Task: estimate the hybrid DFT (HSE06) result for the (100) orthorhombic ordered Cd0.8Hg0.2Se0.2Te0.8 surface (Imm2) (d_slab = 9.1 Å).
Answer: VBM depth below vacuum 5.80 eV

Q: What does DFT (PBEsol) give for the (010) orthorhombic MgPb2SSe2 surface (Imm2) (d_slab = 5.9 Å)?
A: The VBM depth below vacuum is 4.33 eV.

Task: estimate the hybrid DFT (HSE06) result for the (110) surface of Al2Se3 (Imm2) (14.5 Å film).
Answer: VBM depth below vacuum 6.87 eV

Task: estimate the WC result for a sheet of Al6Te5Se (remark: doubtful).
Answer: VBM depth below vacuum 5.12 eV

Q: What does DFT (PBEsol) give for the (11-20) rhombohedral Na2ScO6I surface (R-3) (d_slab = 8.2 Å)?
A: The VBM depth below vacuum is 6.31 eV.

Task: estimate the DFT (r2SCAN) result for the (100) monoclinic In5GaP6 surface (C2) (d_slab = 18.5 Å).
Answer: VBM depth below vacuum 5.36 eV

Task: estimate the HSEsol result for the (11-20) surface of MgCd2Se2Te (P3m1) (6.6 Å film).
Answer: VBM depth below vacuum 6.14 eV

Task: estimate the DFT (LDA) result for the (110) chalcopyrite CuBSe2 surface (d_slab = 5.6 Å).
Answer: VBM depth below vacuum 5.55 eV

Q: What does DFT (LDA) give for a thin film exposing the (110) face of Ga2NP (~9 Å thick, indexed on the ordered crystal's axes, outermost P replaced by Sb)?
A: The VBM depth below vacuum is 5.44 eV.

Q: What does DFT (PBEsol) give for an atomically thin sheet of SnZnTe2 (remark: doubtful)?
A: The VBM depth below vacuum is 5.64 eV.

Q: What does r²SCAN+D3(BJ)-ATM give for the (010) surface of CaIrO4 (P21/c) (10.3 Å film)?
A: The VBM depth below vacuum is 5.03 eV.

Task: estimate the DFT (r2SCAN) result for the (010) surface of Sn2BiSbSe5 (Cm) (11.7 Å film).
Answer: VBM depth below vacuum 4.73 eV

Task: estimate the HSE03 result for an atomically thin sheet of ordered HfS1.5Se0.5.
Answer: VBM depth below vacuum 6.60 eV

Task: estimate the DFT (r2SCAN) result for the (110) cubic NaCaP surface (F-43m) (d_slab = 14.2 Å).
Answer: VBM depth below vacuum 3.94 eV

Q: What does DFT (r2SCAN) give for the (11-20) hexagonal TiSe surface (P-6m2) (d_slab = 6.7 Å)?
A: The VBM depth below vacuum is 3.89 eV.

Q: What does HISS give for the (010) orthorhombic Ba2TiS3Se surface (Immm) (d_slab = 7.3 Å)?
A: The VBM depth below vacuum is 4.99 eV.

Q: What does hybrid DFT (HSE06) give for the (101) tetragonal La2Ta2O5Se2 surface (I4/mmm) (d_slab = 8.0 Å)?
A: The VBM depth below vacuum is 5.24 eV.

Q: What does DFT (PBEsol) give for the (11-20) rhombohedral CsRbAuCl surface (R3m) (d_slab = 9.6 Å)?
A: The VBM depth below vacuum is 4.63 eV.

Q: What does PBEsol+D3(BJ) give for the (010) monoclinic ordered In0.5Ga0.5P surface (Cm) (d_slab = 6.0 Å)?
A: The VBM depth below vacuum is 5.27 eV.

Task: estimate the DFT (LDA) result for the (11-20) surface of MgCd3S3Se (P3m1) (8.3 Å film).
Answer: VBM depth below vacuum 6.17 eV

Task: estimate the hybrid DFT (HSE06) result for an atomically thin sheet of SbBO3.
Answer: VBM depth below vacuum 6.77 eV

Q: What does DFT (r2SCAN) give for the (110) surface of triclinic CuWO4 (P-1) (10.3 Å film) (remark: not the ground state)?
A: The VBM depth below vacuum is 6.64 eV.

Task: estimate the DFT (LDA) result for Br substituting for Cl in a sheet of CdClI (1 in 12).
Answer: VBM depth below vacuum 6.29 eV

Task: estimate the hybrid DFT (HSE06) result for the (100) tetragonal CaCu2GeSe4 surface (I-42m) (d_slab = 12.2 Å).
Answer: VBM depth below vacuum 5.57 eV